compound; case; method; result
HfSSe; free-standing 2D crystal; r2SCAN; computed energy gap 1.32 eV
rock-salt BiY; -; r2SCAN; electronic density of states near the Fermi level (within about 0.2 eV) 0.114 states/eV per atom